dissociation step *Rh(CH2CHCH2)(CO)2 → *Rh(CO)2 + *CH2CHCH2 on the (110) facet of RhAl terminated by both Al and Rh / r2SCAN+rVV10//rev-vdW-DF2 (remark: this method puts whole depositions too far uphill) / reaction energy (each species adsorbed separately) -0.29 eV